compound  space group  case  functional  remark  result  experiment
double perovskite barium gadolinium niobate  I4/m  -  DFT (r2SCAN)  -  density 6.71 g/cm³; energy above competing phases -56 meV/atom; cohesive energy 6.50 eV/atom  -
CaH3Li  Pnma  -  DFT (r2SCAN)  -  density 1.61 g/cm³; energy above competing phases 18 meV/atom; cohesive energy 2.71 eV/atom  -
F5RhZn  C2/c  -  DFT (r2SCAN)  -  formation energy -2.07 eV/atom  -
Bi4Cl7O4Tl  C2221  -  DFT (r2SCAN)  -  formation energy -1.26 eV/atom  -
Si: the Si(001) surface with 1 B, 1 Cl and 3 H added, and 1 Si removed, structure 5e988c  -  -  DFT (r2SCAN)  -  energy from the start -0.36 eV  -
alpha-UO3  P-3m1  -  DFT (r2SCAN)  -  net magnetic moment 0.00 μB/atom  -
lithium peroxide  Fm-3m  no spin  DFT (PBE)  -  formation energy -0.92 eV/atom  Li2O2 (P63/mmc): formation enthalpy -636 kJ/mol, or -1.65 eV/atom (298 K)
O5PPa  C2/c  -  DFT (r2SCAN)  -  formation energy -3.16 eV/atom  -
Rh2(bicyclopentanedicarboxylate)(difluoroterephthalate)(tetrazine)  -  -  Ours   (PBE-D3)  -  binding of CF4 19.1 kJ/mol; binding of NF3 17.7 kJ/mol; density 1.01 g/cm³; largest sphere that passes 4.8 Å  -
Al2CdSe6Si  C2  -  r2SCAN+rVV10  -  volume 25.3 Å³/atom  -
AsIr2LaSi  P4/nmm  (112) face  PET-MAD, on structures that it relaxed and DFT didn't  on (112), nearest to Ir and Si  barrier to splitting gaseous N2 by a learned potential, which relaxed the structures 2.08 eV; barrier to splitting adsorbed N2 by a learned potential, which relaxed the structures 2.60 eV; transition-state energy for splitting N2 by a learned potential, which relaxed the structures 2.08 eV; energy of N2's fragments side by side by a learned potential, which relaxed the structures 0.41 eV  -
ZnSe–33% ZnTe solid solution with 10^17 cm⁻³ As doping, grown at 800 °C (anion share 0.5)  -  -  HSE (33% exact exchange) defect energies in mass action  in holes, at the solubility limit  log10 of the doping limit per cm³ 14.50  -